Compound & Symmetry & Case & Functional & Remark & Result \\
\hline
O$_{3}$ adsorbed on clean tetragonal W$_{2}$N(001) (β-Mo$_{2}$N type) & - & coverage 0.68 per nm², reacted: split into 3 × O (on W), 2 O-O bonds opened & rev-vdW-DF2 & the same calculation in r2SCAN+rVV10 missed its lab check; the surface is metastable, as it has a lower form; other products may be lower & reactive adsorption energy from the gas (negative if exothermic) -12.51 eV \\
the gas-phase protolysis W(CH3O)F5 + CH3OH → W(CH3O)2F4 + HF & - & - & ωB97M-V//ωB97X-D3(BJ) & - & Eckart tunneling factor at the highest transition state (100 °C) 1; Eckart tunneling factor at the highest transition state (200 °C) 1; Eckart tunneling factor at the highest transition state (300 °C) 1; Eckart tunneling factor at the highest transition state (400 °C) 1 \\
single Ti atom adsorbed on Rh(110) & - & - & r2SCAN+rVV10 & this method missed its lab check on barriers; the adatom is metastable, as it's lower once it enters or rearranges the surface; the slab's magnetism may be an artefact & hopping diffusion barrier in the easiest direction 0.056 eV; hopping diffusion barrier in the second easiest direction 1.204 eV; barrier for exchange with a surface atom 0.217 eV \\
amorphous gallium zinc oxide with an atomic Ga:Zn ratio of 5:1 & - & O atom (neighbours Ga at 1.89 Å (which has 4 O), Ga at 1.90 Å (4 O), Ga at 2.02 Å (5 O), Ga at 2.05 Å (5 O); 3.69 Å from the defect) at an O vacancy (charge +2; the missing O was bonded to 3 Ga; nearest metals Ga at 1.8 Å, Ga at 1.9 Å, Ga at 2.6 Å, Ga at 3.2 Å and Ga at 3.3 Å), broadening width 1 eV, energies corrected to reproduce the experimental peak in ZnO & r2SCAN with a full core hole & such values missed their lab check; a learned potential made the glass; includes a lasting rearrangement of the glass & onset of the O K-edge absorption (where the cross-section reaches 0.25 Mb) 533.57 eV; centroid of the O K-edge absorption (over 528 to 548 eV) 538.94 eV; peak energy of the O K-edge absorption (1st of 3 peaks) 536.0 eV; peak energy of the O K-edge absorption (2nd of 3 peaks) 538.0 eV; peak energy of the O K-edge absorption (3rd of 3 peaks) 540.1 eV \\
monolayer WSe$_{2}$ capped with amorphous HfO$_{2}$ & - & Hf atom (bonded to 6 O at 1.99 to 2.21 Å and 1 Cl at 2.64 Å; bonded to the added Cl; 2.3 Å into the amorphous HfO2 from the interface) at an O dangling bond (backed by two Hf) with Cl in place of the O (charge 0; 0.9 Å into the amorphous HfO2 from the interface) in a stack & HSE06 on HSE06+D3(BJ) geometries & one small model of the interface & intrinsic-atomic-orbital (IAO) charge of Hf (ground state) 1.49 e \\
Ga interstitial near the interface of noncrystalline SiO$_{2}$ on noncrystalline InGaZnO$_{4}$ (model 2) & - & amorphous SiO$_{2}$ layer, 2.3 Å away from interface 2, bonded to 5 oxygen atom(s) when the charge is +3 and 1 when it is +1 & TASK & one site in one model; one charge is only metastable; not converged with the cell's size; an unsure charge correction; its depth differs with its charge; the same calculation in HSE06 missed its lab check & transition level above valence band of amorphous InGaZnO4 (+3/+2) 2.84 eV \\
zincblende GaAs & No. 216 & W interstitial (W$_{\mathrm{i}}$), charge +3, spin 3/2, about Td symmetry, nucleus: As with 4 Ga at 2.37 to 2.47 Å, 5.06 Å from the atom with the most spin, mean of 4 alike & r2SCAN on HSE06 geometries & - & quadrupole coupling eQVzz/h of ⁷⁵As 75.7 MHz; net spin on the atom (in its Voronoi cell) 0.018 electrons \\
Pd substituting for Al at the (211) twin boundary in θ-CuAl2 & - & substituting for Al 0.6 Å from the boundary plane, one solute atom per 0.74 nm² & r2SCAN & not checked against measurements & segregation energy from a substitutional site in bulk CuAl2 (negative if bound) -0.69 eV \\
(100) surface of HfF$_{4}$ & - & reaction Hf(OiPr)* + F* + iPrOH(g) → Hf(OiPr)2* + HF(g) at a top Hf atom (originally bonded to 6 F), surface unit cell of 1.52 nm² & RPBE//r2SCAN+rVV10 & not checked against measurements; a state may be metastable & reaction energy of the ligand's uptake 0.91 eV \\
SiH$_{3}$N(CH$_{3}$)$_{2}$* ⟶ N(CH$_{3}$)$_{2}$* + SiH$_{3}$* on Co/Si-terminated CoSi(100) with a Cp areal density of 1.9 per nm² & - & 1.56 nm² surface supercell & optB88-vdW//rev-vdW-DF2 & the same calculation in rev-vdW-DF2 missed its lab check on clean surfaces' barriers & energy of the transition state relative to the gas-phase reactant -0.74 eV \\
Ni1 Si2 & No. 225 & Pt on the Si site (Pt$_{\mathrm{Si}}$) & r2SCAN & - & Bader charge of Pt -0.98 e; magnetic moment of Pt 0 μB; relaxation volume -1.5 Å³; shortest Pt-Si distance 2.56 Å; shortest Pt-Ni distance 2.57 Å \\
a 2-atom Ir cluster on fluorinated α-Al2O3(0001), with 15.3 bridging F per nm² & - & lowest form found, unreacted with the surface & PBEsol & the same calculation in r2SCAN+rVV10 missed its lab check & binding energy per atom against isolated adatoms (positive if bound) 2.74 eV; energy to detach one atom as an isolated adatom 5.48 eV; energy per atom relative to the bulk metal 5.59 eV; binding energy per atom against free atoms (positive if bound) 2.79 eV \\
Re6 cluster on freestanding monolayer MoS$_{2}$ with one in 16 top S atoms missing & - & adsorption only, no surface reaction & rev-vdW-DF2 & the same calculation in r2SCAN+rVV10 missed its lab check; the flat form isn't level & energy of the heaped or upright form less the flat-lying form -1.68 eV \\
Ge(111), with one H on each top Ge atom & - & etch step (*Ge)SiH2Cl + H(g) → *Ge• + SiH3Cl(g) (H• breaking the last Si-Ge back bond, from the Si side), 1.25 nm² cell & r2SCAN+rVV10 & not checked against measurements & adsorption energy before reaction (negative if bound) -0.05 eV; reaction energy (from the separated reactants to the separated products) -1.14 eV; reaction energy (from the separated reactants to the adsorbed products, before desorption) -1.39 eV; desorption energy of the gaseous product 0.25 eV \\
β-Ga$_{2}$O$_{3}$ & - & Ti–Zn defect pair (Ti$_{\mathrm{Ga}}$–Zn$_{\mathrm{Ga}}$), charge +1, spin 1/2, on the Ga site with 4 O at a mean 1.84 Å and the Ga site with 6 O at a mean 2.00 Å, about C1 symmetry, nucleus: O with 3 Ga at 1.87 to 2.01 Å, 2.43 Å from the atom with the most spin & HSE06 & - & principal ¹⁷O hyperfine value (smallest in size) -10.6 MHz; principal ¹⁷O hyperfine value (middle in size) -10.7 MHz; principal ¹⁷O hyperfine value (largest in size) -121 MHz; core-polarization part of the isotropic ¹⁷O hyperfine coupling 31.5 MHz \\
F on O's site in amorphous InGaZnO4 (cooled at 270 K/ps) & - & at an O site originally bonded to Zn at 1.93 Å, In at 2.06 Å, In at 2.13 Å & HISS & a learned potential made the glass; not checked against measurements; one site in one model & Fermi level, counted upwards from the conduction band minimum, at which the ion takes two electrons and parts into a neutral O vacancy and a distant ion (charge +1) 0.50 eV \\
an extra Rh atom in amorphous Ta2O5 & - & charge -1, mean over cells' lowest sites & r2SCAN & this method missed its lab check; a learned potential made the glass & distance from Rh to its nearest atom 2.01 Å \\
the aqueous oxidation of the Ge-Si bond of GeH(SiH3)(OH)-SiH3 (a cluster model of SiGe) by H2O2 with F⁻ & - & 3 further explicit waters, etchant at 1 mol/L, its parts already together, multistep oxidation & ωB97M-V/SMD//B3LYP-D4 & this method missed its lab check; the change with temperature is unreliable; ωB97M-V's barriers for Ge and SiGe are far above those from measured etch rates & Gibbs energy barrier at 80 °C (largest rise from the reactants or any minimum reached first) 99.7 kJ/mol; log10 of the Eyring rate per bond in s⁻¹ (80 °C, 1 mol/L of preassociated etchant) -1.9 \\
amorphous indium zinc oxide with an atomic In:Zn ratio of 1:2 & - & O atom (of a hydroxyl; neighbours Zn at 1.99 Å (which has 4 O), Zn at 2.00 Å (4 O), Zn at 2.15 Å (4 O); H at 0.987 Å; 0.99 Å from the defect) at interstitial H (charge +1; as a hydroxyl; nearest metals Zn at 2.3 Å, Zn at 2.5 Å, Zn at 2.5 Å, In at 2.6 Å and Zn at 2.7 Å), broadening width 1 eV, energies corrected to reproduce the experimental peak in ZnO & r2SCAN with half a core hole & not checked against measurements; a learned potential made the glass & peak cross-section of the O K-edge absorption (1st of 3 peaks) 0.82 Mb; peak cross-section of the O K-edge absorption (2nd of 3 peaks) 1.20 Mb; peak cross-section of the O K-edge absorption (3rd of 3 peaks) 0.60 Mb \\
clean Pt(111) & - & ordered monolayer of the phosphonic acid C18H39O3P (R-PO(OH)2 → RPO3* + H2, R = octadecyl), 5 × 10¹⁴ molecules/cm², 1 per cell & rev-vdW-DF2 & this kind of calculation missed its lab check; such changes were mostly too negative & change in work function on coating -1.78 eV \\
periclase (MgO) & - & vanadium on the Mg site, lowest-energy configuration for each charge state & r2SCAN & not checked against measurements & relaxation volume (charge 0) 1.8 Å³ \\
monoclinic HfO$_{2}$ & - & Nb–S defect pair (Nb$_{\mathrm{Hf}}$–S$_{\mathrm{O}}$), q = +1, 3-fold coordinated O site, host O–Hf bond lengths 2.04–2.14 Å & r2SCAN & - & Bader charge of O (one atom 4.9 Å from the defect's centre) -1.34 e \\
amorphous indium gallium oxide with an atomic In:Ga ratio of 1:5 & - & O atom (of a hydroxyl; neighbours Ga at 1.87 Å (which has 5 O), Ga at 2.14 Å (5 O); H at 0.971 Å; 0.97 Å from the defect) at interstitial H (charge -1; as a hydroxyl; nearest metals Ga at 2.3 Å, Ga at 2.8 Å, Ga at 2.8 Å, Ga at 2.8 Å and Ga at 3.2 Å) & HSE06 on r2SCAN geometries & such values missed their lab check; a learned potential made the glass; the structure isn't a minimum in HSE06; metals trap two of the electrons, and in HSE06 such forms are almost never as stable as charge +1; the sign means little, as η is near 1 & quadrupole coupling C_Q of ¹⁷O 6.42 MHz; field-gradient asymmetry η 0.91 \\
wurtzite AlN & No. 186 & Hf–Zr defect pair (Hf$_{\mathrm{Al}}$–Zr$_{\mathrm{Al}}$), charge +1, spin 1/2, about C1 symmetry, nucleus: Al with 4 N at 1.87 to 1.91 Å, 3.09 Å from the atom with the most spin & HSE06 & - & quadrupole coupling eQVzz/h of ²⁷Al -3.24 MHz; field-gradient asymmetry η 0.52; net spin on the atom (in its Voronoi cell) 0.066 electrons; net s spin on the atom (in its PAW sphere) -0.001 electrons; net p spin on the atom (in its PAW sphere) 0.005 electrons; net d spin on the atom (in its PAW sphere) 0.008 electrons \\
hydroxylated α-cristobalite SiO$_{2}$(101) with 4.9 single silanols per nm² & - & reaction O-Mn(EtCp)* + H2 → O-MnH* + EtCpH (co-reactant's ligand exchange; following O-H* + Mn(EtCp)2 → O-Mn(EtCp)* + EtCpH; the grafted Mn is bonded to one O and one OH of the surface), surface cell area 1.63 nm² & r2SCAN+rVV10 & - & zero-point correction to the activation barrier (from the adsorbed state) -0.02 eV; zero-point correction to the transition-state energy (relative to the separated reactants) 0.05 eV; zero-point correction to the adsorption energy before reaction 0.07 eV; zero-point correction to the reaction energy (from the separated reactants to the separated products) 0.15 eV \\
gas-phase dissociative electron attachment e⁻ + As(OH)(OiPr)2 → As(OH)(OiPr) + OiPr⁻ & - & - & ωB97M-V//ωB97X-D3(BJ) & not checked against measurements & thermochemical threshold energy at 0 K 1.73 eV \\
rock salt ZnO with Ge on 2.08% of the cation sites and compensating vacancies on 2.08% of the cation sites & - & stress-free, one quasi-random Zn46GeO48 cell & r2SCAN & the same calculation in r2SCAN+rVV10 missed its lab check & energy relative to the wurtzite phase 165.9 meV per formula unit \\
(0001) face of beta-Si$_{3}$N$_{4}$ carrying 6.0 NH$_{2}$ sites and 6.0 NH sites per nm² & - & band of the bend of NH bonded to two Si (mixed with the antisymmetric Si-N stretch of NH bonded to two Si; the 2nd highest in wavenumber of 3 such; one mode per cell) at the reacting site after the step N-H* + HfI4 → N-HfI3* + HI, 1.5 nm² supercell & PBEsol & not checked against measurements; the product may have lower forms; rough, from few k-points & infrared intensity (per cell, summed over both in-plane directions) 360 km/mol \\
Au2 In1 Lu2 & No. 127 & - & HSE06 & not checked against measurements; the lattice has imaginary phonons at 295 K in one or more functionals & ballistic conductance per area (across the (001) plane) 0.646 ×10¹⁵ S/m²; ballistic conductance per area (across the (100) plane) 0.296 ×10¹⁵ S/m²; ballistic conductance per area (across the (110) plane) 0.284 ×10¹⁵ S/m²; ballistic conductance per area (across the (101) plane) 0.616 ×10¹⁵ S/m²; ballistic conductance per area (across the (111) plane) 0.593 ×10¹⁵ S/m²; ballistic conductance per area (mean over all planes) 0.459 ×10¹⁵ S/m² \\
unsupported (112) nanosheet comprising 7 cationic layers of t-Hf$_{0.5}$Zr$_{0.5}$O$_{2}$ (P42/nmc) & - & Miller indices referred to a 3.6 × 3.6 × 5.2 Å cell, alternating Hf and Zr planes, clean surface & HSE06 on r2SCAN+rVV10 geometries & not checked against measurements; it may have no barrier to the lower form; only metastable; the k-mesh can miss a band edge & electron affinity (from the bulk band edge, face with the higher vacuum level) 2.00 eV; electron affinity (from the bulk band edge, face with the lower vacuum level) 1.86 eV \\
the aqueous cleavage of the Si-O bond of Si(CH3)F2-OSiH3 (a cluster model of a low-k organosilicate) by water (helped by H3PO4) & - & 3 further explicit waters, etchant at 1 mol/L, associative path & ωB97M-V/SMD//B3LYP-D4 & this method missed its lab check & electronic energy of the reactant complex relative to the separated reactants -31.1 kJ/mol; electronic energy of the first transition state relative to the separated reactants (Si-O forms) -11.6 kJ/mol; electronic energy of the first intermediate relative to the separated reactants (adduct) -15.8 kJ/mol; electronic energy of the second transition state relative to the separated reactants (H transfer) 8.6 kJ/mol; electronic energy of the second intermediate relative to the separated reactants (adduct) 7.7 kJ/mol; electronic energy of the third transition state relative to the separated reactants (Si-O breaks and H transfer) 7.5 kJ/mol \\
monoclinic ZrO$_{2}$ & - & Mg–Ta defect pair (Mg$_{\mathrm{Zr}}$–Ta$_{\mathrm{Zr}}$), charge -2, spin 1/2, about C1 symmetry, nucleus: Zr with 7 O at 1.98 to 2.37 Å, 3.87 Å from the atom with the most spin & DD-PBE0 on HSE06 geometries & hardly checked against measurements for such a metal; the isotropic part is numerically unsure by about 3 MHz; the isotropic part lacks core polarization & isotropic ⁹¹Zr hyperfine coupling a 6.01 MHz \\